Calculated properties

compound & space group & system & functional & remark & result \\
\hline
Ni2Al3 & P-3m1 & added Si atom, having taken the site of one Al, which it pushed off & PBEsol & not checked against measurements & E_f − E_f,min for Si sites, Ni-rich limit bounded by zero native defect formation energy 0.97 eV; E_f − E_f,min for Si sites, Al-rich limit bounded by zero native defect formation energy 0.39 eV; E_f − E_f,min for Si sites at mid-range chemical potentials 0.66 eV \\
cation-codoped polar orthorhombic Hf0.5Zr0.5O2 containing Sr (3.12% of cation sites) and W (3.12% of cation sites) & - & σ = 0, single SQS configuration, Hf15Zr15SrWO64 & r2SCAN & not checked against measurements & lattice parameter a 5.284 Å; cell length b 5.066 Å; cell parameter c 5.096 Å \\
gas-phase ligand exchange Rh(C2H4)2(acac) + GeH4 → RhH(C2H4)2 + GeH3OC(CH3)(CHC(CH3)(O)) & - & acac: acetylacetonate & ωB97X-D3(BJ) & - & length of the newly formed Rh–H bond in the first product 1.50 Å; Rh–H Mayer bond order in the first product (new bond) 0.97; q_Rh (Hirshfeld, product 1) 0.31 e; distance between the newly bonded Ge and O atoms in the second product 1.83 Å; Mayer's bond order for the new germanium-oxygen bond in the second-listed product 0.93; Hirshfeld charge at the Ge center of the second product 0.37 e \\
clean IrO2(110) & - & etch step Cl2(g) → 2 Cl (each on 1 Ir) (Cl2 breaking its Cl-Cl bond), surface area of 1.20 nm² per cell & rev-vdW-DF2//r2SCAN+rVV10 & not checked against measurements; a structure isn't fully relaxed & overall reaction energy of the same dissociative step from non-interacting reactants to the most stable final state found (which may not be bonded as written) -3.95 eV \\